{"compound": "hydroxylated monoclinic HfO2 (-111) facet with 2.3 terminal OH and 2.3 μ-OH groups per nm²", "system": "Cl atom (bonded to H, and to Hf of the surface; donating an H bond to O) of intact adsorbed HCl, coverage = 0.76/nm2", "method": "HSE06 ΔSCF on r2SCAN+rVV10 geometries", "remark": "its lab check passed, but had no case like this; at best metastable, as a reacted form is lower", "Cl 2p3/2 core ionization energy (relative to the vacuum level of the surface with no adsorbate, calibrated using one experimental peak) [eV]": 205.59}
{"compound": "clean NiSi(010) surface (indexed in Pnma with b as the shortest axis)", "system": "Cl atom (in Cl2Ga; bonded to Ga, and to Ni of the surface) of reacted GaCl3 (split into Cl2Ga (on Ni and Si) and Cl (on Si)), coverage = 0.89/nm2", "method": "r2SCAN ΔSCF on r2SCAN+rVV10 geometries", "remark": "its lab check passed, but had no case like this; the thin slab distorts; the surface is metastable, as it has a lower form; other products may be lower", "binding energy of the Cl 2p3/2 photoemission line (zero at the Fermi level, calibrated using one measured line) [eV]": 197.98}
{"compound": "silicon (100) surface in the 2×1 reconstruction with one hydrogen atom bonded to each dimer atom", "system": "Cl atom (in Cl2HMoO; bonded to Mo; one of 2 alike) of reacted MoO2Cl2 (split into Cl2HMoO (with H from the slab, on Si) and O (on Si)), coverage = 0.85/nm2", "method": "PBEsol ΔSCF on r2SCAN+rVV10 geometries", "remark": "its lab check passed, but had no case like this; other products may be lower; less sure, as electrons probably drifted into a level that the hole pulls down", "Cl 2p3/2 core ionization energy (relative to the vacuum level of the surface with no adsorbate, calibrated using one experimental peak) [eV]": 203.71}
{"compound": "β-Si3N4 (0001) facet functionalized with NH2 at 6.0/nm² and NH at 6.0/nm²", "system": "Cl atom (in ClHSi; bonded to Si) of the adsorbed product of the step N-SiH2Cl* + H → N-SiHCl* + H2 (earlier: SiH2Cl2 binds at N-H and loses Cl as HCl), coverage = 0.67/nm2", "method": "HSE06 ΔSCF on r2SCAN+rVV10 geometries", "remark": "its lab check passed, but had no case like this; the product may have lower forms", "Cl 2p3/2 core ionization energy (relative to the vacuum level of the surface with no adsorbate, calibrated using one experimental peak) [eV]": 203.86}